Task: estimate the PBEsol result for Zr substituting for Sc (site 1 of 3) in Sc3MnS6 in R3 (1 in 9).
Answer: near-Fermi-level density of states (DOS, window half-width ≈ 0.4 eV) 0.247 states/eV per atom, spin polarization near EF 79.29 %, total magnetic moment per cell 13 μ_B and maximum site-projected spin moment 3.878 μ_B

Task: estimate the HSE12 result for a 2D slab of In₃GaTe₂Se₂ in Pm (2-layer-thick film) (remark: doubtful).
Answer: VBM depth below vacuum 6.0 eV